According to RPBE//rev-vdW-DF2, the reaction Mo(N(CH3)2)3(NH)* → Mo(N(CH3)2)3N* + H* on Mo/N-terminated β-Mo2N(001) (remark: this method puts whole depositions too far uphill) has a reaction energy (each species adsorbed separately) of -0.30 eV. According to rev-vdW-DF2, the splitting of SiH2N(CH3)2* into N(CH3)2* and SiH2* on the TaSi2(10-12) surface with silicon as the outermost layer (remark: not checked against measurements) has a reaction energy (each species adsorbed separately) of -0.14 eV. According to r2SCAN+rVV10, the reaction Cl* + H* → HCl(g) (recombinative desorption) at two neighbouring top atoms (Si-Cl and Si-H) on otherwise hydrogen-terminated Si(111) surface (surface supercell of 1.15 nm²) (remark: not checked against measurements) has a reaction energy (to the separated products) of 3.20 eV, a reaction energy (to the adsorbed products, before desorption) of 3.13 eV and a desorption energy of the gaseous product of 0.07 eV. According to RPBE//rev-vdW-DF2, the splitting of Ta(CH3)2* into Ta(CH3)* and CH3* on the Al3Ta(110) surface with aluminum as the outermost layer (remark: this method puts whole depositions too far uphill) has a reaction energy (each species adsorbed separately) of 0.47 eV. According to rev-vdW-DF2, the reaction NO* → N* + O* on Sc/Si-terminated ScSi(010) (axes c < a < b) (remark: not checked against measurements; the program warned about an electronic state) has a reaction energy (each species adsorbed separately) of -2.33 eV. At the RPBE//rev-vdW-DF2 level, the surface reaction CHC_ads → C2_ads + H_ads on CoAl(110), Al/Co termination (remark: not checked against measurements; the program warned about an electronic state) shows a reaction energy (each species adsorbed separately) of 0.35 eV. According to optB88-vdW//r2SCAN+rVV10, the reaction HfCp(OMe)3 → Hf(C5H5)(OMe)2* + OMe* (HfCp(OMe)3 = (cyclopentadienyl)trimethoxohafnium) at a full inhibitor layer of (dimethylamino)trimethylsilane (bound by SiMe3(NMe2) → SiC5H14N* + ½ H2; 1.9 per nm²) on bare Ru(0001) surface (supercell area of 1.57 nm²) (remark: not checked against measurements; the inhibitors move aside, over an unknown barrier) has a reaction energy (from the separated reactants to the adsorbed products) of -0.30 eV. At the r2SCAN+rVV10//rev-vdW-DF2 level, the reaction cyclo[CH2CH2CH2CHCHCH]* → chd* + H* on Si-terminated C54-TiSi2(111) (chd: 1,3-cyclohexadiene) (remark: not checked against measurements) shows a reaction energy (each species adsorbed separately) of 0.42 eV. According to optB88-vdW//rev-vdW-DF2, the reaction SiHI2* → SiI2* + H* on Si-terminated PtSi(011) (axes b < a < c) (remark: not checked against measurements) has a reaction energy (each species adsorbed separately) of -0.36 eV. At the r2SCAN+rVV10//rev-vdW-DF2 level, the reaction IrF6(a) → IrF5(a) + F(a) on IrSi(011), Si termination, b < a < c axis convention (remark: this method puts whole depositions too far uphill) shows a reaction energy (each species adsorbed separately) of -2.90 eV. According to rev-vdW-DF2, the reaction CCC* → C2* + C* on Al-terminated γ-TiAl(110) (remark: not checked against measurements) has a reaction energy (each species adsorbed separately) of 0.44 eV. At the r2SCAN+rVV10//rev-vdW-DF2 level, CCC* dissociation to C2* and C* over Si-terminated tetragonal WSi2 (112) (remark: not checked against measurements; the surface itself rearranges) shows a reaction energy (each species adsorbed separately) of 1.10 eV. According to rev-vdW-DF2//r2SCAN+rVV10, the reaction Zr(NMe2)4 → Zr(NMe2)3* + NMe2* (Zr(NMe2)4 = tetrakis(dimethylamido)zirconium) on amorphous Al2O3 with 7.2×10¹⁴ OH/cm² (supercell area of 1.11 nm²) (remark: not checked against measurements; one patch of a glass that a learned potential made; other bonds change too; the slab has a lower form) has a reaction energy (from the separated reactants to the adsorbed products, with the surface annealed) of -1.12 eV. At the rev-vdW-DF2//r2SCAN+rVV10 level, the reaction MoCl5 → MoCl4* + Cl* at a full inhibitor layer of trimethylamine (bound by NMe3 → C3H8N* + ½ H2; 3.4 per nm²), less one molecule per cell, on bare W(110) (1.48 nm² cell) (remark: not checked against measurements; other bonds change too) shows a reaction energy (from the separated reactants to the adsorbed products) of -5.27 eV. At the r2SCAN+rVV10 level, the reaction Si(nPr)Cl3 → SiC3H7Cl2* + Cl* (Si(nPr)Cl3 = trichloro(propyl)silane) on bare TiN(100) surface (supercell area of 1.16 nm²) (remark: not checked against measurements) shows a reaction energy (from the separated reactants to the adsorbed products) of -2.60 eV. According to optB88-vdW//rev-vdW-DF2, H atom transfer from adsorbed CH3CNC(CH2)CH2 to the Al-terminated θ-CuAl2(001) surface, leaving CH2C(CH2)NCCH2* (remark: not checked against measurements; the surface itself rearranges) has a reaction energy (each species adsorbed separately) of 0.16 eV.